Ni5AuIn2 (I4/mmm)
functional: GGA-PBEsol
heat of formation: -0.06 eV per atom